First-principles data

formula; theory; remark; result
CaIn2P2(10-10) (P63/mmc) on top of AlInAs2(100) (P-4m2) [zincblende (110)]; r2SCAN+rVV10; -; "work of separation 0.86 J m⁻²; shortest nearest-neighbor distance across the interface 2.37 Å; interface dipole -1.18 eV"
baddeleyite-type ZrO2(111) covered by Cr(110); r2SCAN+rVV10; this method failed a lab check: a work of adhesion's change between two substrates; "work of separation 1.86 J m⁻²; interfacial work of adhesion (bounded above by 2γ of the metal) 1.86 J m⁻²; contact angle θ 114 degrees"
InSe(0001) (P-6m2) on top of CaSb2O6(10-11) (P-31m); r2SCAN+rVV10; -; "work of separation 0.29 J m⁻²; shortest nearest-neighbor distance across the interface 2.82 Å; interface dipole -0.50 eV"
CsO(011) (Immm) on top of InSe(0001) (R3m); r2SCAN+rVV10; -; "work of separation 0.28 J m⁻²; shortest nearest-neighbor distance across the interface 3.59 Å; interface dipole -2.42 eV"